Computed values

HSE06 hybrid DFT gives C10H11NOS [P-1] a computed least direct gap of 4.82 eV and a computed band gap with spin-orbit coupling of 4.80 eV. GW (G₀W₀@r2SCAN) predicts that Ba3GeO5 [I4/mcm] has a computed least direct gap of 5.20 eV, a quasiparticle weight at valence top of 0.76, a quasiparticle weight at conduction bottom of 0.84, a computed band gap with spin-orbit coupling of 5.18 eV and a computed least direct gap with spin-orbit coupling of 5.18 eV. HSE06 hybrid DFT predicts that CaSbS$_{2}$I [C2/m, No. 12] has a computed least direct gap of 1.92 eV, a computed band gap with spin-orbit coupling of 1.64 eV and a computed least direct gap with spin-orbit coupling of 1.69 eV. HSE06 hybrid DFT predicts that SrCuP [P63/mmc] has a computed least direct gap of 1.05 eV, a computed band gap with spin-orbit coupling of 0.34 eV and a computed least direct gap with spin-orbit coupling of 1.04 eV. HSE06 hybrid DFT predicts that Rb$_{2}$TeO$_{3}$ [P$\bar{3}$, No. 147] has a computed least direct gap of 4.96 eV, a computed band gap with spin-orbit coupling of 4.77 eV and a computed least direct gap with spin-orbit coupling of 4.95 eV. HSE06 hybrid DFT gives K$_{2}$DyPuO$_{6}$ [Fm$\bar{3}$m, No. 225] (remark: 4f levels left out) a computed least direct gap of 3.20 eV. HSE06 hybrid DFT predicts that MnMoF$_{6}$ [P$\bar{1}$, No. 2] has a computed least direct gap of 2.35 eV. HSE06 hybrid DFT gives LiO$_{2}$ [Immm, No. 71] a computed least direct gap of 1.17 eV, a computed band gap with spin-orbit coupling of 0.16 eV and a computed least direct gap with spin-orbit coupling of 1.17 eV. HSE06 hybrid DFT gives BaAl$_{2}$GeO$_{6}$ [C2/c, No. 15] a computed least direct gap of 5.98 eV and a computed band gap with spin-orbit coupling of 5.85 eV. HSE06 hybrid DFT predicts that PaRuV$_{2}$O$_{8}$ [Cmmm, No. 65] has a computed least direct gap of 1.60 eV. HSE06 hybrid DFT predicts that BaCuCmSe$_{3}$ [Cmcm, No. 63] has a computed least direct gap of 2.09 eV and a computed band gap with spin-orbit coupling of 1.73 eV. HSE06 hybrid DFT gives RbLa$_{2}$Ti$_{2}$TaO$_{10}$ [P4mm, No. 99] a computed least direct gap of 3.80 eV, a computed band gap with spin-orbit coupling of 3.72 eV and a computed least direct gap with spin-orbit coupling of 3.76 eV. HSE06 hybrid DFT gives Rb$_{2}$RuO$_{4}$ [Pnma, No. 62] a computed least direct gap of 2.69 eV. HSE06 hybrid DFT predicts that SrPbO$_{2}$ [P2$_{1}$/m, No. 11] has a computed least direct gap of 3.43 eV, a computed band gap with spin-orbit coupling of 3.13 eV and a computed least direct gap with spin-orbit coupling of 3.38 eV. r2SCAN+U predicts that Ca$_{2}$MnNbO$_{6}$ [P2$_{1}$/m, No. 11] has a computed least direct gap of 1.03 eV. r2SCAN+U+rVV10 gives CoPd2O6 [P-31m] a computed least direct gap of 1.53 eV. HSE06 hybrid DFT gives RbAl(NH$_{2}$)$_{4}$ [P4/n, No. 85] a computed least direct gap of 4.79 eV and a computed band gap with spin-orbit coupling of 4.79 eV. r2SCAN+U predicts that TlAgPuBr$_{5}$ [C2/c, No. 15] has a computed least direct gap of 1.84 eV and a computed band gap with spin-orbit coupling of 1.70 eV. HSE06 hybrid DFT gives Mg$_{5}$Se$_{4}$S [Immm, No. 71] a computed least direct gap of 2.69 eV and a computed band gap with spin-orbit coupling of 2.64 eV. r2SCAN meta-GGA gives Ra$_{2}$LaBiO$_{6}$ [R$\bar{3}$, No. 148] a computed least direct gap of 2.74 eV and a computed band gap with spin-orbit coupling of 2.67 eV. HSE06 hybrid DFT predicts that KBaCuH$_{4}$ [P2$_{1}$/m, No. 11] has a computed least direct gap of 3.38 eV and a computed band gap with spin-orbit coupling of 3.07 eV. HSE06 hybrid DFT gives CsGaCr$_{2}$O$_{8}$ [C2/m, No. 12] a computed least direct gap of 3.96 eV and a computed band gap with spin-orbit coupling of 3.78 eV. HSE06 hybrid DFT predicts that Li$_{3}$CuFe$_{2}$O$_{6}$ [C2/m, No. 12] has a computed least direct gap of 2.29 eV. HSE06 hybrid DFT gives KTl$_{2}$NdBr$_{6}$ [R3, No. 146] (remark: 4f levels left out) a computed least direct gap of 4.86 eV.